First-principles data

r²SCAN on r²SCAN+rVV10 geometries gives a C atom (in C2H5; bonded to 3 H and C) of reacted AlEt3 (split into C4H10Al (on O) and C2H5 (on Si)) on dehydrated amorphous SiO2 surface exposing strained silicon atoms and bearing 1.4 free OH groups per square nanometer (coverage 0.69 × 10¹⁴ cm⁻²) (remark: one small patch, and a learned potential made the glass; the surface is metastable, as it has a lower form; other products may be lower) a ground-state Bader charge of C of 0.06 e, a final-state Bader charge of C, including the core-hole charge of -1.08 e and a Bader electron gain ΔN of the adsorbate in response to core ionization (overestimates the transferred charge) of 0.11.